Simulation summary

Task: estimate the RPBE result for a single Rh adatom on the fcc Rh (331) surface (bulk-truncated surface) (remark: the same calculation in r2SCAN missed its lab check).
Answer: migration energy barrier in the [-110] direction 0.60 eV and Q (E_form + E_mig, diffusion ∥ [-110]) 1.06 eV

Q: What does PBEsol give for diffusion of the B_{C}-V_{C} complex in cubic diamond (C) (path: the lowest for long-range travel, charge -1)?
A: The migration barrier Em is 4.01 eV.

Task: estimate the PBEsol result for interstitial platinum diffusion in Si (path: the lowest for long-range travel, charge 0) (remark: an unconfirmed saddle).
Answer: migration barrier Em 0.15 eV

Task: estimate the RPBE result for O migration by the interstitial mechanism in α-Ti (P63/mmc) (path: the lowest for long-range travel).
Answer: migration barrier Em 1.92 eV

Task: estimate the PBEsol result for interstitial zinc diffusion in CuAu-I ordered InGaAs2 (P-4m2) (an ordered alloy, path: the lowest for long-range travel within one plane, charge +2) (remark: not checked against measurements).
Answer: migration barrier Em 0.60 eV

Task: estimate the PBEsol result for diffusion of the Sc self-interstitial along the Σ5 (210)[001] symmetric tilt grain boundary in L12 Al3Sc (remark: not checked against measurements; the defect's lowest form includes an antisite, and might come apart; a path might leave an antisite behind; may depend on the cell's width).
Answer: energy barrier to migration along [1-20] 2.45 eV, minimum migration barrier over directions, relative to the bulk value 0.92 eV and migration barrier in the easiest direction minus the bulk's, plus the segregation energy -2.85 eV

Q: What does r²SCAN give for Li migration by the vacancy mechanism in ZrN (Fm-3m) (on Zr's site, paired with a vacancy of Zr) (remark: not checked against measurements; activation energies built on it missed their lab check)?
A: The migration barrier in all three dimensions is 3.36 eV and the highest transition-state energy among the impurity hops, referenced to the ground-state impurity–vacancy complex is 1.30 eV.

Task: estimate the r²SCAN result for diffusion of the Al vacancy along the coincidence interface of Al-terminated θ-CuAl2(001) with TiN(001) (1:4 coincidence cell, rotation angle 0°, TiN strained by 0.3% and 0.3%) (remark: this method missed its lab check; an idealized interface).
Answer: energy barrier to migration along [010] 0.54 eV, energy barrier to migration along [-100] 0.54 eV, minimum migration barrier over directions, relative to the bulk value -0.02 eV and migration barrier in the easiest direction minus the bulk's, plus the segregation energy -0.41 eV

Q: What does r²SCAN give for vacancy-mediated migration of copper in tantalum carbide TaC (Fm-3m) (replacing carbon, with a carbon-site vacancy as its partner) (remark: not checked against measurements; activation energies built on it missed their lab check)?
A: The migration barrier in all three dimensions is 2.81 eV and the highest transition-state energy among the impurity hops, referenced to the ground-state impurity–vacancy complex is 2.66 eV.

Task: estimate the r²SCAN result for interstitial sulfur diffusion in aluminum nitride AlN (path: the lowest for long-range travel, charge 0) (remark: not checked against measurements).
Answer: migration barrier Em 1.34 eV, migration volume (positive if pressure raises the barrier) 0.7 Å3, ∂Em/∂ε_biax in the (001) plane, tensile strain positive -54 meV/%, smallest signed change in migration barrier per unit tensile strain over all orientations, uniaxial stress along [100] -65 meV/% and maximum strain derivative of the migration barrier over orientations, uniaxial stress along [100] (tensile strain positive) 72 meV/%

Task: estimate the PBEsol result for surface V_Si on YSi(110) (CrB prototype, Si termination) (without reconstruction, thermodynamically most stable termination) (remark: the same calculation in r2SCAN missed its lab check on pure metals' adatoms; a lower path may exist; uses lower magnetic states in which it wasn't relaxed; this ideal face wouldn't be stable in equilibrium).
Answer: migration barrier across [001] 2.56 eV and diffusion activation energy Q = E_f + Em across [001], stoichiometric crystal at 300 °C 2.98 eV

Q: What does RPBE on r2SCAN geometries give for Li migration by the vacancy mechanism in MoSi2 (I4/mmm) (on Si's site, paired with a vacancy of Si) (remark: not checked against measurements; activation energies built on it missed their lab check)?
A: The migration barrier within the (001) plane is 0.40 eV, the upper-bound activation energy for migration in three dimensions is 1.77 eV and the highest transition-state energy among the impurity hops, referenced to the ground-state impurity–vacancy complex is 0.10 eV.

Task: estimate the PBEsol result for the Al adatom on Al-terminated θ-CuAl2(211) (without reconstruction, thermodynamically most stable termination) (remark: the same calculation in r2SCAN missed its lab check on pure metals' adatoms; this ideal face wouldn't be stable in equilibrium).
Answer: migration energy barrier in the [-111] direction 0.73 eV, activation energy for diffusion along [-111] (formation + migration), stoichiometric crystal at 300 °C 0.90 eV, migration barrier across [-111] 0.98 eV and diffusion activation energy Q = E_f + Em across [-111], stoichiometric crystal at 300 °C 1.15 eV

Q: What does PBEsol give for diffusion of the interstitial N along the Σ5 (310)[001] symmetric tilt grain boundary in CsCl-type IrAl (remark: not checked against measurements)?
A: The energy barrier to migration along [001] is 0.44 eV, the energy barrier to migration along [1-30] is 2.89 eV, the minimum migration barrier over directions, relative to the bulk value is -0.05 eV and the migration barrier in the easiest direction minus the bulk's, plus the segregation energy is -2.77 eV.

Task: estimate the HSE06 result for Mg migration by the interstitial mechanism in BN (F-43m) (path: the lowest for long-range travel, charge +2) (remark: not checked against measurements).
Answer: migration barrier Em 1.45 eV, migration volume (positive if pressure raises the barrier) 3.7 Å3, ∂Em/∂ε_biax in the (001) plane, tensile strain positive -145 meV/%, smallest signed change in migration barrier per unit tensile strain over all orientations, uniaxial stress along [110] -215 meV/% and maximum strain derivative of the migration barrier over orientations, uniaxial stress along [110] (tensile strain positive) 68 meV/%

Q: What does optB86b-vdW on r2SCAN geometries give for interstitial cobalt diffusion in titanium nitride TiN (Fm-3m) (remark: not checked against measurements)?
A: The migration barrier in all three dimensions is 1.06 eV and the solution energy at the highest saddle point, relative to bulk Co is 6.93 eV.